DFT results

| compound | symmetry | case | method | remark | result |
|---|---|---|---|---|---|
| β-Si3N4 | P63/m | B on Si's site next to C on N's site, charge -1, spin 1/2, on the N site with 3 Si at a mean 1.73 Å, about Cs symmetry, nucleus: N with 3 Si at 1.73 to 1.74 Å, 2.86 Å from the atom with the most spin, mean of 2 alike | r²SCAN on HSE06 geometries | in a test radical the isotropic part was over 25% off the all-electron value | isotropic hyperfine parameter A_iso of ¹⁴N 7.49 MHz; ¹⁴N anisotropic hyperfine constant b (A∥ = a + 2b) 3.08 MHz |
| wurtzite GaN | P63mc | Na on Ga's site, charge 0, spin 1, about Cs symmetry, nucleus: N with 3 Ga at 1.87 to 1.88 Å and 1 Na at 2.18 Å, 3.64 Å from the atom with the most spin | hybrid DFT (HSE06) | - | isotropic hyperfine parameter A_iso of ¹⁴N 1.82 MHz; ¹⁴N anisotropic hyperfine constant b (A∥ = a + 2b) 1.45 MHz; ¹⁴N quadrupole coupling constant e²qQ/h -2.08 MHz; asymmetry parameter η 0.04; net unpaired spin inside the atomic Voronoi polyhedron 0.058 electrons; local s-channel spin population (PAW-sphere projection) 0.002 electrons |